Formula; Space group; System; Theory; Result
NbMoS2Se2; -; As substituting for S (next to 1 Mo and 2 Nb) in a sheet, 1 in 12; PBEsol; density of states within about 0.4 eV of the Fermi energy 0.559 states/eV per atom
Ti₃Pt₂PdZn₂Al; No. 38; -; HSE06; density of states within about 0.2 eV of the Fermi energy 0.442 states/eV per atom